PW91 predicts that a free-standing 2D crystal of HfWS2Se2 has a mean density of states in a window of roughly ±0.2 eV centred on EF of 0.536 states/eV per atom.
PBE0@PBE predicts that perovskite BaSnO3 has a theoretical min. direct gap of 3.760 eV. In the lab, it shows a smallest direct gap of 3.5 eV (single crystal, onset of direct absorption, approximate, ellipsometry).
rigid-ion Morse (force field) gives ordered Mg0.375Zn0.625O (space group P3m1) a volume of 11.8 Å3/atom.
r²SCAN gives BiO2 (space group Fm-3m) a heat of formation of -0.95 eV atom⁻¹.